Formula & Symmetry & System & Theory & Remark & Result \\
\hline
diamond (C) & - & Se_C, charge +1, 1 unpaired electron & PBEsol & from a small supercell, whose images affect the defect strongly & selenium–carbon distance for the 2 closest carbon neighbors 1.80 angstrom; k_stretch(Se–C) for the 2 nearest C atoms 18.3 eV/Å²; Se–C distance (3rd nearest C atom) 1.82 angstrom; Se–C stretching force constant for the 3rd nearest C atom 11.5 eV/Å²; d(Se–C) for the 4th nearest C atom 1.83 angstrom; k_stretch(Se–C) for the 4th nearest C 18.3 eV/Å² \\
bulk Ni & Fm-3m & etch reaction Ni(s) + 2 CO(g) → Ni(CO)2(g) & r2SCAN+rVV10 & not checked against measurements & ΔE_rxn per atom removed (overall reaction) 0.34 eV \\